First-principles data

Formula, Space group, System, Functional, Average nearest-neighbour interatomic distance [Å], Film thickness measured between the outermost atomic centers [Å], min. internuclear distance [Å]
tetragonal FeIr₂Rh, I-4m2, "(100) facet, thickness t = 3.8 Å", r²SCAN, 2.481, 2.312, 2.444